Compound; System; Method; Remark; Isotropic ²⁹Si hyperfine coupling a [MHz]; Axial ²⁹Si hyperfine coupling b (A∥ = a + 2b) [MHz]
diamond cubic Si; vanadium at an interstitial site, charge +1, spin 2, about D2d symmetry, nucleus: Si with 4 Si at 2.35 to 2.42 Å and 1 V at 2.75 Å, 2.75 Å from the atom with the most spin, mean of 2 alike; HSE06; "the ground state is unsure; the isotropic part lacks core polarization"; 1.55; -2.07